Task: estimate the HSE06 hybrid DFT result for TaNbC in P3m1.
Answer: density of states within about 0.4 eV of the Fermi energy 0.227 states/eV per atom

Q: What does r2SCAN meta-GGA give for Al5S8 in F-43m?
A: The density of states within about 0.4 eV of the Fermi energy is 0.406 states/eV per atom.

Task: estimate the DFT (PBEsol) result for a neutral vacancy on the Nb sublattice in NbAlC in No. 129 (48 atoms per supercell).
Answer: density of states within about 0.4 eV of the Fermi energy 0.396 states/eV per atom

Q: What does HSE06 hybrid DFT give for a neutral vacancy on the Si sublattice in Zr3C2Si in No. 194 (36 atoms per supercell)?
A: The density of states within about 0.4 eV of the Fermi energy is 0.259 states/eV per atom.

Task: estimate the HSE12s result for Y3Zn9Al2 in No. 12.
Answer: density of states within about 0.4 eV of the Fermi energy 0.390 states/eV per atom

Q: What does DFT (PBEsol) give for Zr substituting for Ca in CaMgY2Au4 in R-3m (1 in 4)?
A: The density of states within about 0.4 eV of the Fermi energy is 0.560 states/eV per atom.

Task: estimate the GAM result for Fe5Pt4Ni in No. 47.
Answer: density of states within about 0.4 eV of the Fermi energy 0.708 states/eV per atom, spin polarisation near the Fermi level -57.44 % and largest atomic spin magnetic moment 3.091 μ_B

Q: What does rMS-RPBEl give for a neutral Ni vacancy (site 1 of 3) in Ca2Ni4CuGe3 in P-4m2 (30-atom cell)?
A: The density of states within about 0.4 eV of the Fermi energy is 0.593 states/eV per atom.

Task: estimate the DFT-LDA result for RuAg2Zn5 in No. 69 (remark: doubtful).
Answer: density of states within about 0.4 eV of the Fermi energy 0.371 states/eV per atom

Task: estimate the SG4 result for Ba2PdCu3Sb4 in No. 115 (remark: doubtful).
Answer: density of states within about 0.4 eV of the Fermi energy 0.383 states/eV per atom

Task: estimate the HSE06 hybrid DFT result for a Fe-on-Re substitution (11-fold site) in Re3P4 in No. 2 (1/15 substitution).
Answer: density of states within about 0.4 eV of the Fermi energy 0.291 states/eV per atom

Q: What does DFT (PBEsol) give for MgYRh2Si2 in No. 12?
A: The density of states within about 0.4 eV of the Fermi energy is 0.450 states/eV per atom.

Task: estimate the r²SCAN+D3(BJ)-ATM result for Hf2Pt9Ga in No. 123.
Answer: density of states within about 0.4 eV of the Fermi energy 0.359 states/eV per atom

Task: estimate the HSE06 hybrid DFT result for a neutral vacancy on the Co sublattice (next to 8 Co and 4 Cu) in Co5NiCu2 in No. 25 (32 atoms per supercell) (remark: doubtful: the cells may be in different spin or electronic states, so their differences needn't come from the stated change).
Answer: density of states within about 0.4 eV of the Fermi energy 0.282 states/eV per atom, spin polarisation near the Fermi level -20.47 %, total spin moment per cell 40.34 μ_B and largest atomic spin magnetic moment 2.154 μ_B

Task: estimate the DFT (PBEsol) result for a neutral Al-on-Mg antisite (site 2 of 2) in Mg3Ag12Al in P4/mmm (32-atom cell).
Answer: density of states within about 0.4 eV of the Fermi energy 0.306 states/eV per atom

Q: What does TM give for TiCu5 in F-43m?
A: The density of states within about 0.4 eV of the Fermi energy is 0.591 states/eV per atom.